In impurity on a mixed (Ge,Si) site at the interface between NiSi₀.₅Ge₀.₅(010) and Si₀.₅Ge₀.₅(001) (areal density 1.62 × 10¹⁴ cm⁻²) was studied in r2SCAN (remark: an idealized interface; this method failed its lab check), where its energy at the Ge site in the second atomic layer of NiSi₀.₅Ge₀.₅ relative to the main interface site equals 0.50 eV, its energy on the Ge site in the third NiSi₀.₅Ge₀.₅ atomic layer relative to the main interface site equals 0.00 eV and its E(Ge site, bulk NiSi₀.₅Ge₀.₅) − E(main interface site) equals 0.18 eV. Within a dielectric-dependent hybrid+SOC, the PbZr₀.₂₅Ti₀.₇₅O₃/Na₀.₅Ag₀.₅TaO₃ heterojunction (substrate: PbZr₀.₂₅Ti₀.₇₅O₃(001)) (remark: this method failed a lab check: barrier for electrons) is found to have a band offset CBM(Na₀.₅Ag₀.₅TaO₃) − CBM(PbZr₀.₂₅Ti₀.₇₅O₃) of 0.423 eV. the cubic LaNi₂(100)/ferroelectric orthorhombic HfO₂(100) interface was studied in r2SCAN+rVV10 with HSE06 band edges (remark: this method failed a lab check: a barrier's change between two metals on one substrate), where its electron barrier height equals 1.28 eV and its hole barrier height equals 4.76 eV. Within HSE06+SOC, Si/Si0.3125Ge0.6875 on Si0.4375Ge0.5625(001) is found to have a band offset CBM(Si₀.₃₁₂₅Ge₀.₆₈₇₅) − CBM(Si) of 0.596 eV, a band offset VBM(Si) − VBM(Si₀.₃₁₂₅Ge₀.₆₈₇₅) of -0.424 eV, a theoretical bandgap of Si of 0.750 eV and a theoretical bandgap of Si₀.₃₁₂₅Ge₀.₆₈₇₅ of 0.922 eV. Within r2SCAN+rVV10, trigonal La₂O₃(0001)/bcc Mo(111) (remark: this method missed its lab check) is found to have a film electronic permittivity (out-of-plane) of 4.42. the ZrSi/CdS(10-10) interface was studied in r2SCAN with HSE06 band edges (remark: this method failed a lab check: a barrier's change between two contacts on one III–V crystal; this method failed a lab check: a barrier's change between two nitrides or other such compounds on Si or Ge), where its electron barrier height equals -0.18 eV and its hole barrier height equals 2.34 eV. Within r2SCAN+rVV10, orthorhombic AlInN₂(010) [wurtzite (10-10)]/rhombohedral Ga₂O₃(01-12) is found to have a work of separation per unit area of 1.48 J/m², a shortest nearest-neighbor distance across the interface of 1.96 angstrom and an interface dipole Δ of -0.40 eV. Within r2SCAN+rVV10, orthorhombic Co₂Si(100)/trigonal SiTe₂(10-10) is found to have a work of separation per unit area of 2.95 J/m², a shortest nearest-neighbor distance across the interface of 2.21 angstrom and a V_CPD of -0.57 eV.